Computed values

Task: estimate the r2SCAN+rVV10 result for the band of the bend of OH bonded to Al and Si (one mode per cell) at the reacting site before the step Al-O-H* + HfCl4 → Al-O-HfCl3* + HCl (earlier: AlMe3 monomer binds at O-H and loses Me as CH4, then H2O replaces the grafted group's Me with OH, releasing CH4 (twice)) on hydroxylated (101) face of α-cristobalite SiO2 with 4.9 OH nm⁻² present as single silanols (1.6 nm² cell).
Answer: band composition (share of the assigned motion) 67 %